Simulation summary

| compound | space group | method | result |
|---|---|---|---|
| SnMn2Se3S | Amm2 | r²SCAN | magnetic moment per atom 0.00 Bohr magnetons per atom |
| PdKSe | P63/mmc | r²SCAN | density ρ 4.82 g/cm³; energy above the lowest-energy combination of other phases 127 meV/atom; cohesion energy 3.25 eV per atom; density of states at the Fermi energy 0.53 per eV per atom |